Simulation summary

| Formula | Symmetry | Case | Theory | Remark | Change in the relaxed work of separation per Ru atom (its segregation energy from the crystal to the new surface, negative if it embrittles) [eV] | Relative change in the relaxed work of separation (from the pure crystal's) [%] |
|---|---|---|---|---|---|---|
| cubic Cu (copper) | Fm-3m, No. 225 | decohesion at a (111) layer of ruthenium atoms substituting for copper, Γ_Ru = 18.09 nm⁻² (1 per primitive 2D cell), cell charge q = 0, cleaved between atomic planes spaced by 2.06 Å | RPBE on rescaled r²SCAN geometries | the same calculation in r2SCAN missed its lab check; may be of another magnetic state | 0.25 | 31.1 |